DFT results

hybrid DFT (HSE06) gives GaZnON (Pmc21, no. 26) a theoretical least direct gap of 1.81 eV, a theoretical band gap with spin-orbit coupling of 1.77 eV, a density of 5.83 g/cm³ and an energy above competing phases of 77 meV/atom.

hybrid DFT (HSE06) gives Ra7Co6O19 (C2/m) a theoretical least direct gap of 1.97 eV.

hybrid DFT (HSE06) gives Ba3GeO5 (I4/mcm, no. 140) a theoretical least direct gap of 4.60 eV.

hybrid DFT (HSE06) predicts that monoclinic W2GdKO8 has a theoretical least direct gap of 5.24 eV. In experiments on it, the band gap is 4.05 eV.